The neutral point defect Ru<sub>Sb</sub> in RuTaSb in F-43m (24-atom host supercell) was studied in r2SCAN, where its mean outward shift of the defect site's first shell of neighbours equals -0.062 Å and its largest shift of a host atom equals 0.062 Å.